First-principles data

At the PBEsol on HSE06 geometries level, substitutional Re on the Si site (Re_Si) in zinc-blende SiGe (an ordered alloy, charge +1, spin 1, about Td symmetry, nucleus: Re with 4 Ge at 2.46 Å, part of the defect and with the most spin) (remark: transition-metal guests' couplings missed their lab check; another electronic state than HSE06's; not a gapped ground state in this method; the orbital term is left out, and may be large) shows an anisotropic ¹⁸⁷Re hyperfine constant b (A∥ = a + 2b) of 0.00 MHz.